Calculated properties

DFT-PBEsol run on Cd2Bi2S4IBr (Cm, no. 8), under biaxial strain of +3.6% in the (001) plane, other dimensions fixed finished: m_h* (harmonic average over directions) = 0.912 m₀, strain energy per atom = 16.74 meV/atom, average in-plane stress (tensile positive) = 2.760 GPa
rev-vdW-DF2 run on ZrPtS4 (P2/m, no. 10), -2% (100) biaxial strain finished: m_h* (harmonic average over directions) = 0.559 m₀, strain energy per atom = 7.714 meV/atom, average in-plane stress (tensile positive) = -3.098 GPa
vdW-DF-C09 run on Ga4AlP5 (R3m, no. 160), under +6.75% shear between [11-20] and [1-100] finished: m_h* (harmonic average over directions) = 0.223 m₀, strain energy per atom = 15.64 meV/atom, shear stress = 3.577 GPa
SCAN run on AgBS2 (R3m) finished: m_h* (harmonic average over directions) = 0.689 m₀
DFT-r2SCAN run on BaCaTi2O6 (Imm2) (remark: doubtful) finished: m_h* (harmonic average over directions) = 1.406 m₀
DFT (LDA) run on Li2SrGeS4 (I-42m, no. 121) finished: m_h* (harmonic average over directions) = 0.722 m₀
DFT-PBE run on KLiTa2O6 (R3, no. 146), at p = 3 GPa (remark: doubtful) finished: m_h* (harmonic average over directions) = 2.196 m₀
DFT-PBEsol run on CuIO3 (P63, no. 173) (remark: doubtful) finished: m_h* (harmonic average over directions) = 1.779 m₀
LAK run on Au3PS4 (Pmn21, no. 31) finished: m_h* (harmonic average over directions) = 0.723 m₀
GLLB-SC run on HfZrTi2O8 (Cm), +2.25% shear strain between [010] and [100] (remark: doubtful) finished: m_h* (harmonic average over directions) = 5.698 m₀
DFT-PBE run on Cd3ZnSe4 (P3m1), +3% shear strain between [11-20] and [1-100] finished: m_h* (harmonic average over directions) = 0.179 m₀, strain energy per atom = 1.212 meV/atom, shear stress = 0.457 GPa
GFN1-xTB (tight binding) run on WMo3S8 (Pmm2, no. 25), under biaxial strain of +3% in the (010) plane, other dimensions fixed (remark: doubtful: it relaxed to a cell whose proportions differ from the given one's by over 8%) finished: m_h* (harmonic average over directions) = 0.901 m₀, strain energy per atom = 19.10 meV/atom, average in-plane stress (tensile positive) = 5.481 GPa